WC-type WN, boron replacing nitrogen (BN), 5.56% B by rMS-RPBEl -> mean density of states in a window of roughly ±0.4 eV centred on EF 0.465 states/eV per atom
IrCo7 [Fm-3m] by TM -> mean density of states in a window of roughly ±0.4 eV centred on EF 1.140 states/eV per atom, spin polarization near EF -53.38 %, maximum spin magnetic moment on a single atom 1.879 μB
TiHf2NbO8 [Pmm2, No. 25] by r2SCAN -> mean density of states in a window of roughly ±0.4 eV centred on EF 0.150 states/eV per atom
Mg2Pt9Ni [P4/mmm, No. 123] by PBEsol -> mean density of states in a window of roughly ±0.4 eV centred on EF 0.976 states/eV per atom
Sc5Hf3N8 [R-3m] by r²SCAN+D3(BJ)-ATM -> mean density of states in a window of roughly ±0.4 eV centred on EF 0.188 states/eV per atom
ZrCu5 [P6/mmm, No. 191] by optB88-vdW -> mean density of states in a window of roughly ±0.4 eV centred on EF 0.703 states/eV per atom
Ca3LaZn8 [P3], neutral Ca vacancy (next to 1 Ca, 3 La and 12 Zn), 36-atom cell by TM -> mean density of states in a window of roughly ±0.4 eV centred on EF 0.512 states/eV per atom
Mg3Y3Au2Al [P-62m, No. 189] by vdW-DF3-opt2 -> mean density of states in a window of roughly ±0.4 eV centred on EF 0.658 states/eV per atom